DFT results

Calculations on the fourth transition state in the aqueous cleavage of the B-N bond of B(OH)2-NHB(NH2)2 (a cluster model of boron nitride) by F⁻ (3 further explicit waters, etchant at 1 mol/L, associative path; at this point: B-N breaks) with B3LYP-D4/C-PCM yield a B-N distance (bond to the leaving group) of 2.024 Å and a magnitude of the imaginary frequency of 273 cm-1. Calculations on the product complex of the gas-phase ligand exchange Ti(N(CH3)2)3Cp + BH3 → TiH(N(CH3)2)2Cp + BH2N(CH3)2 (total electron spin 0) with ωB97X-D3(BJ) yield a B-N distance (bond that the reaction forms) of 1.59 Å and a B-N Mayer bond order (bond that the reaction forms) of 0.74. With B3LYP-D4/C-PCM, we obtain for the third transition state in the aqueous cleavage of the B-N bond of B(NH2)(OH)-NHB(NH2)2 (a cluster model of boron nitride) by acid hydrolysis with H3O⁺ (3 further explicit waters, etchant at 1 mol/L, associative path; at this point: 3 H transfers) a B-N distance (bond to the leaving group) of 1.517 Å and a magnitude of the imaginary frequency of 576 cm-1. Calculations on the second intermediate in the aqueous cleavage of the B-N bond of B(OH)2-NHBH2 (a cluster model of boron nitride) by water (helped by H3PO4) (3 further explicit waters, etchant at 1 mol/L, associative path; at this point: adduct) with B3LYP-D4/C-PCM yield a B-N distance (bond to the leaving group) of 1.736 Å. Calculations on the first intermediate in the aqueous cleavage of the B-N bond of B(OH)2-NHBH2 (a cluster model of boron nitride) by H3PO4 (3 further explicit waters, etchant at 1 mol/L, associative path; at this point: adduct) with B3LYP-D4/C-PCM yield a B-N distance (bond to the leaving group) of 1.528 Å. Calculations on the third transition state in the aqueous cleavage of the B-N bond of B(OH)2-NHSiH3 (a cluster model of SiBN) by HF2⁻ (3 further explicit waters, etchant at 1 mol/L, associative path; at this point: B-N breaks) with B3LYP-D4/C-PCM yield a B-N distance (bond to the leaving group) of 2.216 Å and a magnitude of the imaginary frequency of 179 cm-1. Calculations on the reactant complex of the gas-phase ligand exchange Cu(Me-amd) + BH3 → CuH + BH2N(C(CH3)(NCH3))(CH3) (singlet; Me-amd: N,N'-dimethylacetamidinate) with ωB97X-D3(BJ) yield a B-N distance (bond that the reaction forms) of 3.12 Å and a B-N Mayer bond order (bond that the reaction forms) of 0.14. With ωB97X-D3(BJ), we obtain for the reactant complex of the gas-phase ligand exchange Ru(Me-amd)2(CO)2 + BH3 → RuH(Me-amd)(CO)2 + BH2N(C(CH3)(NCH3))(CH3) (singlet; Me-amd: N,N'-dimethylacetamidinate) a B-N distance (bond that the reaction forms) of 1.64 Å and a B-N Mayer bond order (bond that the reaction forms) of 0.67. Calculations on the second transition state in the aqueous cleavage of the B-N bond of B(OH)2-NHB(NH2)2 (a cluster model of boron nitride) by water (helped by H3PO4) (3 further explicit waters, etchant at 1 mol/L, associative path; at this point: H transfer) with B3LYP-D4/C-PCM yield a B-N distance (bond to the leaving group) of 1.655 Å and a magnitude of the imaginary frequency of 669 cm-1. With B3LYP-D4/C-PCM, we obtain for the first intermediate in the aqueous cleavage of the B-N bond of B(NH2)(OH)-NHB(NH2)2 (a cluster model of boron nitride) by HF2⁻ (3 further explicit waters, etchant at 1 mol/L, associative path; at this point: adduct) a B-N distance (bond to the leaving group) of 1.495 Å, a B-F distance (new bond) of 1.446 Å and an angle between the new bond and the bond to the leaving group of 112 degrees. With ωB97X-D3(BJ), we obtain for gaseous BN⁺ (quartet, cation of: boron mononitride) a B-N distance of 1.444 Å. Calculations on TS2 of the aqueous B(OH)2-NHSiH3 + H2O reaction assisted by H3PO4 (B–N cleavage, cluster model of SiBN) (3 further explicit waters, etchant at 1 mol/L, associative path; at this point: H transfer) with B3LYP-D4/C-PCM yield a B-N distance (bond to the leaving group) of 1.607 Å and a magnitude of the imaginary frequency of 705 cm-1. Calculations on gaseous [B(NHtBu)3]2 with PBE0-D3(BJ) (remark: a species has a lower, rearranged form) yield a B-N distance (centre to ligand) of 1.432 Å, an intrinsic atomic orbital charge on the central B of 0.37 e, a Bader charge on the central B of 2.26 e and a distance between the two central atoms of 3.932 Å. With B3LYP-D4/C-PCM, we obtain for the second transition state in the aqueous cleavage of the B-N bond of B(OH)2-NHSiH3 (a cluster model of SiBN) by acid hydrolysis with H3O⁺ (3 further explicit waters, etchant at 1 mol/L, associative path; at this point: H transfer) a B-N distance (bond to the leaving group) of 1.632 Å and a magnitude of the imaginary frequency of 441 cm-1. With ωB97X-D3(BJ), we obtain for the transition state of the gas-phase ligand exchange Ir(Me-amd)(CO)2 + BH3 → IrH(CO)2 + BH2N(C(CH3)(NCH3))(CH3) (singlet path, step 1 of 2; Me-amd: N,N'-dimethylacetamidinate) a B-N distance (bond that the reaction forms) of 1.62 Å and a B-N Mayer bond order (bond that the reaction forms) of 0.66. Calculations on the first intermediate in the aqueous cleavage of the B-N bond of B(OH)2-NHB(NH2)2 (a cluster model of boron nitride) by H3PO4 (3 further explicit waters, etchant at 1 mol/L, associative path; at this point: adduct) with B3LYP-D4/C-PCM yield a B-N distance (bond to the leaving group) of 1.519 Å.